Computed values

Formula	Space group	Case	Functional	Remark	Result
Zr2CSe	P6_3/mmc	at the lattice parameters of Zr2CS	TPSS	-	mean density of states in a window of roughly ±0.2 eV centred on EF 0.182 states/eV per atom
TaTiPb2O6	P4/mmm	-	SevenNet-0 (machine-learned potential)	-	compression modulus 164 GPa
W4S5Te3	Pm	-	r2SCAN+rVV10	doubtful: it includes the strain energy of another functional's geometry	formation energy per atom -0.56 eV atom⁻¹
Hf3Ta5C8	R-3m	-	MACE-MPA-0 (machine-learned potential)	-	elastic tensor component C44 246.1 GPa
Pt6FeSi	P4/mmm	-	PBEsol	-	magnetic moment per atom 0.00 Bohr magnetons per atom
WHfC2	R-3m	-	TPSS	-	theoretical band gap 0.00 eV
Al3P2As	Imm2	-	HSE06@PBE	-	theoretical Eg^dir 2.282 eV
NiCo2Ru3	P4/mmm	-	PBE	-	lowest zone-center optical phonon frequency (negative if imaginary) 136.5 cm^-1